First-principles data

Y3CoAl3 in C2/m by r2SCAN => field gradient Vzz (Co) 5.76 ×10²¹ V/m², field gradient's asymmetry (Co) 0.23, quadrupole coupling size (Co) 58.5 MHz, highest NQR line (Co) 12.5 MHz
TiRhPtAu in I-4m2 by r2SCAN => resistivity times mean free path along worst axis 16.6 ×10⁻¹⁶ Ω m²
ErYO2Br2 in P4mm, No. 99 by r²SCAN+rVV10 (remark: 4f levels left out) => energy above hull 1 meV/atom, density 6.24 g/cm³
Y5Zr3N8 in R-3m, No. 166 by r2SCAN => elastic constant (C11) 397 GPa, elastic constant (C12) 103 GPa, elastic constant (C13) 110 GPa, elastic constant (C33) 396 GPa, elastic constant (C44) 154 GPa, elastic constant (C14) -8.2 GPa
MgCoF6 in R-3, No. 148 by r²SCAN+U => mean electron effective mass 47.00 m_e
YMgPd2Ga2 in P-3m1 by r2SCAN => elastic constant (C11) 185 GPa, elastic constant (C12) 95.4 GPa, elastic constant (C13) 64.6 GPa, elastic constant (C33) 112 GPa, elastic constant (C44) 27.8 GPa, elastic constant (C14) 14.9 GPa
CaY2CuAu2In3 in Amm2 by r2SCAN => unscreened plasma energy of free electrons 4.09 eV, least unscreened plasma energy over polarisations 2.97 eV, lowest plasmon 12.47 eV, plasmonic quality −ε1/ε2 at 633 nm 0.34, sunlight absorbed by an opaque piece 39 %, daylight through a 10 nm film 29 %
Rh4SnAs3 in Imm2, No. 44 by r2SCAN => mean interband ε2 from 800 to 2500 nm 31
CoNi2PtN in P4/mmm, No. 123 by r2SCAN => elastic constant (C11) 389 GPa, elastic constant (C12) 156 GPa, elastic constant (C13) 160 GPa, elastic constant (C33) 402 GPa, elastic constant (C44) 76.6 GPa, elastic constant (C66) 72.8 GPa
garnet-type Na3Ga3Te2O12 by r2SCAN => nearest neighbours (Ga–O) 1.84 Å, nearest neighbours (Te–O) 1.92 Å, nearest neighbours (Na–O) 2.39 Å
GdS2 in P21/c by HSE06 => theoretical band gap 1.13 eV
BaNiSn2 in R-3m, No. 166 by r2SCAN => electrons per atom (filled shells, Sn 5p) 3.1, band centre from the Fermi level (filled shells, Sn 5p) -2.65 eV
FeWN2 in P63/mmc, No. 194 by HSE06 => theoretical band gap 0.64 eV
BaNb3O7N in Cm, No. 8 by r2SCAN => electron density of states mass 2.2 m_e, effective density of conduction states at 300 K 8.1e+19 per cm³, distance to the next conduction band 0.31 eV, hole mass 5.6 m_e, hole density of states mass 8.0 m_e, effective density of valence states at 300 K 5.7e+20 per cm³
Sr6Se5S in C2/m by r²SCAN+rVV10 => mean Bader basin volume (Sr) 19.4 Å³, mean Bader basin volume (Se) 40.9 Å³, mean Bader basin volume (S) 37.4 Å³
Rh4Ir5 in I4/mmm by r2SCAN => states at the Fermi level 0.90 per eV per atom